Simulation summary

formula	symmetry	system	theory	²⁷Al C_Q [MHz]	∫(ρ↑ − ρ↓) dV over the atom's Voronoi cell [electrons]
wurtzite AlN	P63mc	Si on Al's site next to Y on Al's site, charge 0, spin 1/2, about C1 symmetry, nucleus: Al with 4 N at 1.86 to 1.96 Å, 2.97 Å from the atom with the most spin	DD-PBE0 on HSE06 geometries	3.87	0.111